PBE+D3(BJ) gives the (100) face of orthorhombic Al3 As5 Ga1 In1 (Imm2) (8.1 Å film) an ionization potential (IP) of 5.03 eV.

GGA-PBE predicts that a two-dimensional crystal of Ca1 Cd1 H4 O4 has an ionization potential (IP) of 4.57 eV.

LDA predicts that a two-dimensional crystal of Sb2 Te3 has an ionization potential (IP) of 5.00 eV.

PBE+D3(BJ) predicts that a sheet of BiSc3SeTe5 (Cm) (2 layers) (remark: doubtful) has an ionization potential (IP) of 4.46 eV.

optB88-vdW predicts that the (110) face of monoclinic Au2 Cs1 Sc3 Te6 (C2/m) (8.0 Å film) has an ionization potential (IP) of 4.97 eV.

GGA-PBE predicts that the (001) face of theta-Al₂O₃ (11.0 Å film) has an ionization potential (IP) of 6.57 eV.

PBE0@PBE predicts that a sheet of Ga4TeSe3 (Cm) (2 layers) has an ionization potential (IP) of 5.91 eV.

LDA predicts that the (001) face of cubic Ti₂C (4.3 Å film) has an ionization potential (IP) of 3.95 eV.

GGA-PBEsol predicts that the (010) face of orthorhombic O4 Si1 Sn1 (Cmmm) (9.7 Å film) has an ionization potential (IP) of 7.02 eV.

GGA-PBEsol predicts that the (010) face of monoclinic Ge2 Sb2 Te5 (Cm) (12.0 Å film) has an ionization potential (IP) of 4.47 eV.

revPBE gives a two-dimensional crystal of Bi1 Sb3 Se2 Te4 an ionization potential (IP) of 5.08 eV.

LDA predicts that a sheet of InS (R3m) (4 layers) has an ionization potential (IP) of 5.93 eV.

r²SCAN+rVV10 gives the (100) surface of AlNO4 (I-4) (9.2 Å film) an ionization potential (IP) of 7.72 eV.

GGA-PBE gives the (11-20) face of trigonal Ge2 Pb3 Si1 (P3m1) (4.5 Å film) an ionization potential (IP) of 4.40 eV.

GGA-PBE gives the (100) face of tetragonal B1 Ga1 P2 (P-4m2) (15.8 Å film) an ionization potential (IP) of 4.72 eV.

GGA-PBE predicts that the (100) face of tetragonal Al1 As2 Ga2 Sb1 (I-4m2) (8.4 Å film) has an ionization potential (IP) of 4.79 eV.